When a single interstitial Sb atom in a-Pd₈₀Si₂₀ (relaxed from the largest voids, mean over sites) is calculated with r2SCAN (remark: this method missed its lab check; a learned potential made the glass; single hops understate the barrier to diffusion), the barrier of the easiest single hop is 0.87 eV.
We ran PBEsol on r²SCAN geometries on a single interstitial B atom in a-W₆₄B₂₀N₁₆ (relaxed from the largest voids, mean over sites) (remark: the same calculation in r2SCAN missed its lab check; a learned potential made the glass; the glass settled further at some sites; single hops understate the barrier to diffusion) and found that its barrier of the easiest single hop is 1.27 eV and its solution energy at the easiest hop's saddle (against bulk B) is 0.87 eV.
We ran RPBE on r²SCAN geometries on a single interstitial Bi atom in a-Ti₃₇Al₂₇C₃₆ (relaxed from the largest voids, mean over sites) (remark: the same calculation in r2SCAN missed its lab check; a learned potential made the glass; other atoms move most in some hops; single hops understate the barrier to diffusion) and found that its barrier of the easiest single hop is 1.24 eV.
When an extra Li atom in amorphous Ta50N32O18 (relaxed from the largest voids, mean over sites) is calculated with r2SCAN (remark: this method missed its lab check; a learned potential made the glass; the glass settled further at some sites; single hops understate the barrier to diffusion), the barrier of the easiest single hop is 1.56 eV and the solution energy at the easiest hop's saddle (against bulk Li) is 0.19 eV.
We ran r2SCAN on an extra Be atom in amorphous Ru50Zr50 (relaxed from the largest voids, mean over sites) (remark: this method missed its lab check; a learned potential made the glass; some hops end in hardly any well; single hops understate the barrier to diffusion) and found that its barrier of the easiest single hop is 1.14 eV.
We ran PBEsol on r²SCAN geometries on a single interstitial Au atom in a-Ni₆₀Nb₄₀ (relaxed from the largest voids, mean over sites) (remark: the same calculation in r2SCAN missed its lab check; a learned potential made the glass; single hops understate the barrier to diffusion) and found that its barrier of the easiest single hop is 1.18 eV.
We ran RPBE on r²SCAN geometries on a single interstitial Pd atom in a-Ni₅₀Ta₅₀ (relaxed from the largest voids, mean over sites) (remark: the same calculation in r2SCAN missed its lab check; a learned potential made the glass; single hops understate the barrier to diffusion) and found that its barrier of the easiest single hop is 1.58 eV.
We ran PBEsol on r²SCAN geometries on a single interstitial B atom in a-WSi₂ (relaxed from the largest voids, mean over sites) (remark: the same calculation in r2SCAN missed its lab check; a learned potential made the glass; other atoms move most in some hops; single hops understate the barrier to diffusion) and found that its barrier of the easiest single hop is 0.95 eV and its solution energy at the easiest hop's saddle (against bulk B) is 1.27 eV.
When a single interstitial Pt atom in a-Zr₄₁Si₁₁N₄₈ (relaxed from the largest voids, mean over sites) is calculated with PBEsol on r²SCAN geometries (remark: the same calculation in r2SCAN missed its lab check; a learned potential made the glass; single hops understate the barrier to diffusion), the barrier of the easiest single hop is 0.94 eV and the solution energy at the easiest hop's saddle (against bulk Pt) is 0.32 eV.
When a single interstitial Au atom in a-Ta₄N₅ (relaxed from the largest voids, mean over sites) is calculated with PBEsol on r²SCAN geometries (remark: the same calculation in r2SCAN missed its lab check; a learned potential made the glass; single hops understate the barrier to diffusion), the barrier of the easiest single hop is 2.14 eV.